When the fluorine–silicon complex (F(O)–Si(La)) in hexagonal La₂O₃ (charge +1, spin 1/2, on the O site with 6 La at a mean 2.73 Å, about C1 symmetry, nucleus: La with 7 O at 2.34 to 2.79 Å, 3.85 Å from the atom with the most spin) is calculated with HSE06 (remark: hardly checked against measurements for such a metal; this charge is never the stable one; the cell is far too small for this state; the orbital term is left out, and may be large; the isotropic part lacks core polarization), the smallest-magnitude principal value of the ¹³⁹La hyperfine tensor is 23.2 MHz, the lanthanum-139 principal hyperfine constant A_2 (second largest in magnitude) is 24.3 MHz and the largest-magnitude principal value of the ¹³⁹La hyperfine tensor is 24.5 MHz.